Computed values

bare 4H-SiC(11-20), recoil ejection of C from the surface, kick along the outward normal to the C atom, which has 4 C-Si bonds to the surface and lies 1.56 Å below the highest atom, 1.07 nm² cell at 0 K, one trajectory after a recoil of 17.77 eV; r²SCAN molecular dynamics; upward displacement of the C atom at 3.26 fs 0.54 angstrom; upward displacement of the C atom at 6.99 fs 1.05 angstrom; upward displacement of the C atom at 11.15 fs 1.52 angstrom; upward displacement of the C atom at 16.76 fs 2.02 angstrom; upward displacement of the C atom at 23.16 fs 2.52 angstrom; upward displacement of the C atom at 29.9 fs 3.02 angstrom